First-principles data

BaSrZn$_{2}$O$_{4}$ (Amm2, #38) by r2SCAN meta-GGA => bulk modulus B$_{0}$ 105 GPa
LiTi$_{3}$N$_{4}$ (Cmmm, #65) by r2SCAN meta-GGA => bulk modulus B$_{0}$ 243 GPa
AuHgIn (R$\bar{3}$m, #166) by r2SCAN meta-GGA => bulk modulus B$_{0}$ 64 GPa
Nb$_{2}$MoSe (P4$_{2}$/nbc, #133) by r2SCAN meta-GGA => bulk modulus B$_{0}$ 195 GPa